Simulation summary

PET-OMat-S (machine-learned potential) predicts that Mo6Ti (C2/m, #12) (remark: without LO-TO splitting) has a highest-frequency Γ mode without LO–TO splitting of 259 1/cm.
DFT (PBE) predicts that the (010) surface plane of monoclinic ZrO2 (P21/c, #14) (5.2 Å thick film) has a VBM depth below vacuum of 3.79 eV.
PET-OMat-S (machine-learned potential) gives Fe3VTi2 (P-3m1, #164) a Hill shear modulus of 73.26 GPa, a VRH Young's modulus of 194.6 GPa, a maximum zone-centre vibrational frequency of the computational cell of 289.7 1/cm, a TiFe–VFe mixing energy (Pm-3m endmembers as reference) of 4.459 meV per atom, a Poisson's ratio from the Hill-averaged bulk and shear moduli of 0.328 and a longitudinal acoustic velocity (polycrystalline average) of 6.421 km s⁻¹.
PBE+D3 gives substitutional N on the O site (site 2 of 3) in In2Si2O7 (C2/m, #12) (with 14.3% nitrogen) a net spin magnetisation per cell of 1 μB and a maximum site-projected spin moment of 0.738 μB.
DFT (PBE) gives LiS (P63/mmc) a CBM effective mass of 0.52 mₑ.
DFT (PBE) predicts that O substituting for N (site 3 of 3) in Sc4InN5 (R-3m) (6.67% O) has a calculated largest spacing between adjacent energy levels near the Fermi level of 0.684 eV and a calculated HOMO-LUMO energy gap ΔEHL of 0.000 eV.
Stillinger-Weber (force field) predicts that ordered ZnSe0.75Te0.25 (Amm2, #38) has a bulk modulus of 75 GPa.
DFT (PBEsol) gives a neutral Si vacancy in SiGe (Pmma) (32-atom cell) an average outward relaxation of the first-neighbor shell around the defect of -0.254 Å and a max. displacement of host atoms of 0.351 Å.
optB86b-vdW gives a neutral Zr vacancy (next to 2 S and 4 Se) in ordered ZrSnS1.5Se2.5 (P1, #1) (24-atom cell, μi = μi(pure element)) (remark: doubtful: it includes the strain energy of another functional's geometry) a formation energy E_f of 6.68 eV.
DFT (PBE) predicts that the (111) surface plane of fcc Ru (11.0 Å thick film) has a surface formation energy of 2.34 J m⁻².
DFT (PBE) gives the (100) surface of In6Sn (C2/m) (11.2 Å film) a work function φ of 3.94 eV.
HSE06@PBE gives the (11-20) surface plane of ordered In0.5Al0.5N (P3m1, #156) (5.0 Å thick film) a calculated Eg^dir of 1.653 eV. Experiment gives In0.5Al0.5N (alloy, wurtzite, P63mc) an optical gap of 2.56 eV (film, sputtered on sapphire, degenerate n-type 10^20-10^21 cm-3, Burstein-Moss shifted).
PET-OMat-S (machine-learned potential) predicts that ordered Mg0.4Zn0.6Te (R3m, #160) has a volume per atom of 31.5 Å³ per atom.
DFT (r2SCAN) gives an atomically thin sheet of MoNbSe4 (Pmmn, #59) (2 monolayers) a calculated band gap Eg of 0.00 eV.
PBE+U gives ordered SrHf0.5Ti0.5O3 (Fm-3m, #225) a Hill shear modulus of 102.8 GPa, a VRH Young's modulus of 254.6 GPa, a Poisson's ratio from the Hill-averaged bulk and shear moduli of 0.238, a longitudinal acoustic velocity (polycrystalline average) of 6.941 km s⁻¹, a shear sound speed (polycrystalline) of 4.069 km s⁻¹ and an elastic Debye temperature θD of 566.7 K.
DFT-LDA predicts that RuNiCo2Si8 (I4/mmm, #139) has a volume per atom of 13.0 Å³ per atom.
DFT (PBEsol) gives substitutional C on the N site in Ca2N (R-3m, #166) (with 25% carbon) an electronic density of states near the Fermi level (within about 0.4 eV) of 0.400 states/eV per atom.
DFT (r2SCAN) predicts that substitutional Ga on the Ge site in NiPdGeSi (Pmn21, #31) (1/8 substitution) (remark: doubtful: it includes the strain energy of another functional's geometry) has a substitution energy E_sub of -0.43 eV.
DFT (PBE) predicts that the (111) surface plane of Al3Rh (Pm-3m, #221) (4.4 Å thick film) (remark: doubtful: it includes the strain energy of another functional's geometry) has a surface formation energy of 0.82 J m⁻².
DFT (PBEsol) predicts that a neutral Ge vacancy (site 2 of 2) in Si4CGe3 (Amm2) (32-atom cell) has an average outward relaxation of the first-neighbor shell around the defect of -0.535 Å and a max. displacement of host atoms of 1.745 Å.
PBE+D3(BJ) gives a neutral Se-on-Te antisite (site 1 of 2) in Mo2SSeTe2 (P3m1) (24-atom cell, from the pure elements) a formation energy E_f of -0.74 eV.
hybrid DFT (HSE06) gives the (100) surface plane of Al2GaAs3 (Imm2, #44) (8.0 Å thick film) a calculated Eg^dir of 2.036 eV.
PET-MAD-S 1.6 (machine-learned potential) predicts that substitutional As on the S site in MoTaSSe3 (P3m1, #156) (1/4 substitution) (remark: doubtful: it includes the strain energy of another functional's geometry) has a substitution energy E_sub of 1.31 eV.
PBEsol+D3(BJ) gives an atomically thin sheet of epsilon-GaSe (1-layer) (remark: doubtful: it includes the strain energy of another functional's geometry) a heat of formation of -0.42 eV per atom.
DFT (PBEsol) predicts that a neutral Ni vacancy in Na5NiSO2 (P4/mmm) (36-atom cell, from the pure elements) has a formation energy E_f of 1.48 eV.
DFT (PBE) predicts that the (11-20) surface of Ga2Al3P3As2 (R3m) (5.9 Å film) has a calculated band gap Eg of 0.46 eV.
DFT (PBE) gives the (10-10) surface plane of W2Ta (P-3m1, #164) (3.9 Å thick film) a work function φ of 4.36 eV.
PBE+D3(BJ) gives substitutional P on the S site in MoSSe (R3m, #160) ((0001) biaxial strain ε∥ = -3% (ordered-cell indexing), 1 of 12 sublattice sites) a lattice parameter a of 3.120 Å, a cell parameter along the c axis of 18.36 Å, an average bond length at the dopant site (3 nearest neighbors) of 2.401 Å and a change in average atomic volume of -1.973 %.
DFT (r2SCAN) gives Co2Rh (P-3m1, #164) an electronic density of states near the Fermi level (within about 0.2 eV) of 0.968 states/eV per atom, an electron spin polarization in an energy window around EF of -22.29 % and a maximum site-projected spin moment of 2.013 μB.
DFT (PBE) gives a neutral Te vacancy (site 2 of 3) in a sheet of Bi4SeTe5 (20-atom cell) (remark: doubtful) a CBM depth below vacuum of 4.34 eV.
DFT (PBEsol) gives a neutral O vacancy (next to 1 Ru and 2 W) in RuWO4 (P-421m, #113) (24-atom cell, μi = μi(pure element)) a formation energy E_f of 4.68 eV.
DFT (PBEsol) predicts that the (100) surface plane of Co2LaB2 (I4/mmm, #139) (5.3 Å thick film) has an average nearest-neighbor distance of 2.111 Å, a slab thickness between the outermost nuclei of 4.052 Å and a shortest nearest-neighbor distance of 1.884 Å.